Computed values

orthorhombic Ru5Si3 [Pbam, orthorhombic], Sb dopant on a Si site (Sb_Si) (8-fold site), 1 in 12
functional: HISS
N(E) within ~0.4 eV of EF: 0.353 states/eV per atom

trigonal UCu2P2 [P-3m1, trigonal], (11-20) surface, 7.7 Å film
functional: hybrid DFT (HSE06)
largest atomic spin magnetic moment: 2.009 Bohr magnetons

Sc5C [R-3m], O substituting for C, 1 in 4
functional: TM
remark: doubtful: it includes the strain energy of another functional's geometry
substitution energy E_sub: -5.2 eV

V2AlC MAX phase [P63/mmc], Cl substituting for C, 1 in 8
functional: DFT (r2SCAN)
substitution energy E_sub: 3.6 eV

orthorhombic AgCuIn4 [Fmmm, orthorhombic], Li dopant on a Cu site (Li_Cu), 1 in 4
functional: vdW-DF
N(E) within ~0.4 eV of EF: 0.371 states/eV per atom

orthorhombic perovskite CsPbCl3, Al dopant on a Pb site (Al_Pb), 25% Al
functional: TM
remark: doubtful
cell spin magnetic moment: 0.333 Bohr magnetons
largest atomic spin magnetic moment: 0.056 Bohr magnetons

BaIr2GaSn [P4/nmm], neutral Sn-on-Ir antisite (4-fold site), 30-atom cell
functional: HISS
N(E) within ~0.4 eV of EF: 0.397 states/eV per atom

TiSi3TaC5 [P3m1]
functional: DFT (PBEsol)
N(E) within ~0.4 eV of EF: 0.201 states/eV per atom